Relaxed structures from a DFT study of the gas-phase protolysis Ti(NH2)3Cl + NH3 → Ti(NH2)4 + HCl

They can include metastable forms and fragments. Learned potentials proposed many of the starting structures.

The reactants' complex (1 Cl, 9 H, 4 N and 1 Ti atoms, singlet), relaxed in ωB97X-D3(BJ):
15
pbc="F F F"
Ti -0.399 0.174 -0.185
Cl -0.211 1.59 -1.985
N -2.279 0.236 -0.11
H -2.841 0.781 -0.751
H -2.863 -0.256 0.555
N 0.016 0.839 1.547
H 0.88 0.736 2.06
H -0.698 1.234 2.143
N -0.151 -1.691 -0.461
H -0.931 -2.301 -0.662
H 0.683 -2.237 -0.296
N 1.938 0.194 -0.404
H 2.135 -0.112 -1.352
H 2.502 -0.354 0.238
H 2.22 1.166 -0.337
